Calculated properties

| compound | functional | remark | calculated electronic band gap taking tail states into account [eV] |
|---|---|---|---|
| amorphous AlSiOxNy (Al:Si = 57:43, O:N = 61:39) | r2SCAN | a learned potential made the glass | 3.182 |
| amorphous Si61Al30Ti9 oxynitride with 7% N | r2SCAN | a learned potential made the glass | 2.364 |
| amorphous Si86Al7Y7 oxynitride with 14% N | HSE06 | a learned potential made the glass | 4.685 |
| amorphous MgSiTiOxNy (Mg:Si:Ti = 48:45:7, O:N = 88:12) | HSE06 | a learned potential made the glass | 4.025 |
| amorphous Si0.61Al0.22Y0.17O1.805 | HSE06 | a learned potential made the glass | 5.890 |
| amorphous Si0.3Al0.28Y0.26Ta0.16O1.81 | HSE06 | a learned potential made the glass | 5.281 |
| amorphous Si67Al33 oxide | HSE06 | a learned potential made the glass | 5.976 |
| amorphous Sr0.47Si0.37Ta0.16O1.61 | HSE06 | a learned potential made the glass | 4.924 |
| amorphous Si49Sr42Al9 oxide | HSE06 | a learned potential made the glass | 5.194 |
| amorphous SiTiOxNy (Si:Ti = 95:5, O:N = 77:23) | HSE06 | a learned potential made the glass | 3.426 |
| amorphous Si58Y37Ti5 oxynitride with 12% N | r2SCAN | a learned potential made the glass | 2.936 |
| amorphous SiMgOxNy (Si:Mg = 68:32, O:N = 82:18) | HSE06 | a learned potential made the glass | 4.629 |
| amorphous SiTaScOxNy (Si:Ta:Sc = 55:25:20, O:N = 71:29) | HSE06 | a learned potential made the glass | 3.411 |
| amorphous Si49La46Ti5 oxide | HSE06 | a learned potential made the glass | 5.206 |
| amorphous Si62Al33La5 oxide | HSE06 | a learned potential made the glass | 5.853 |
| a-(SiO2)0.507(Y2O3)0.209(Ta2O5)0.201(Al2O3)0.082 | HSE06 | a learned potential made the glass | 5.259 |
| amorphous SiSrMgOxNy (Si:Sr:Mg = 77:14:9, O:N = 86:14) | HSE06 | a learned potential made the glass | 4.763 |
| amorphous SiYLaOxNy (Si:Y:La = 40:40:20, O:N = 81:19) | HSE06 | a learned potential made the glass | 4.384 |
| amorphous Si79Y21 oxynitride with 9% N | HSE06 | a learned potential made the glass | 5.231 |
| amorphous Al0.4Y0.37Si0.23O1.615 | HSE06 | a learned potential made the glass | 5.593 |
| amorphous Si86Al14 oxide | HSE06 | a learned potential made the glass | 6.308 |
| amorphous SiAlTiOxNy (Si:Al:Ti = 74:21:5, O:N = 83:17) | HSE06 | a learned potential made the glass | 4.153 |
| amorphous AlSiOxNy (Al:Si = 52:48, O:N = 87:13) | HSE06 | a learned potential made the glass | 4.689 |
| amorphous SiScOxNy (Si:Sc = 94:6, O:N = 73:27) | HSE06 | a learned potential made the glass | 4.131 |